HSE06 hybrid DFT predicts that AgAu$_{2}$Al (space group No. 194) has a computed energy gap of 0.0 eV.
HSE06 hybrid DFT predicts that W$_{2}$IrCo (space group No. 123) has a computed energy gap of 0.0 eV.
optB88-vdW predicts that AgPbSb (space group No. 216) has a computed energy gap of 0.0 eV.
r2SCAN meta-GGA predicts that IrAgCu$_{3}$ (space group No. 8) ((001) in-plane biaxial strain of +1.2%) has a computed energy gap of 0.0 eV.
DFT-LDA predicts that Cu$_{2}$CdGeS$_{2}$Te$_{2}$ (space group No. 42) has a computed energy gap of 0.0 eV.
M06-2X predicts that Mg$_{2}$SiGeAs$_{4}$ (space group No. 82) has a computed energy gap of 3.8 eV.
PBEsol+D3(BJ) predicts that H$_{2}$Cd$_{2}$O$_{3}$ (space group No. 164) has a computed energy gap of 0.7 eV.
HSE06 hybrid DFT gives YAgSSe (space group No. 35) a computed energy gap of 1.8 eV.